First-principles data

Compound  Space group  Theory  Volume [Å^3/atom]
monoclinic CuOsBr6  No. 12  r2SCAN+U+rVV10  26.9